DFT results

| Crystal | Case | Method | Theoretical electronic band gap [eV] | measured |
|---|---|---|---|---|
| rutile HfO<sub>2</sub> | -1% (001) biaxial strain | DFT (LDA) | 3.91 | unstrained HfO2 (amorphous): band gap 5.7 eV (electron energy loss spectroscopy) |